Formula, Space group, Case, Method, Remark, Surface energy [J m⁻²]
In3Sb3Ti10, No. 189, (0001) face, DFT (r2SCAN), -, 1.4
F6LaNaSr, No. 143, (10-12) face, DFT (r2SCAN), -, 0.7
AgGa6Na, No. 123, (1 0 1) face, DFT (r2SCAN), -, 0.7
Ta6CN, P-31c, (2-1-12) surface, DFT (r2SCAN), -, 2.5
AlF4HK2, No. 123, (1 0 0) face, DFT (r2SCAN), may be polar, 1.3
Mo2Ti2V, No. 166, (11-20) face, DFT (r2SCAN), -, 2.3
Mn8Rh, I4/mmm, (101) surface, DFT (r2SCAN), -, 1.8
Cu6Th5, No. 65, (1 3 1) face, DFT (r2SCAN), -, 1.2
F5MgSb, No. 15, (0 1 0) face, DFT (r2SCAN), -, 0.3
Nb5Ta6, No. 12, (3 1 0) face, r2SCAN+rVV10, -, 3.0
In3SbTe3, No. 8, (3 1 -1) face, r2SCAN+rVV10, -, 0.4
MnSn2O6, Pbcn, (010) surface, r2SCAN+U, -, 1.7